DFT results

We ran ωB97X-D3(BJ) on gaseous CNMe (name: methyl isocyanide) and found that its Hirshfeld charge of the C atom with no attached H is -0.10 e, its Hirshfeld charge of the nitrogen atom is -0.12 e and its Hirshfeld partial charge on the CH₃ unit is 0.21 e.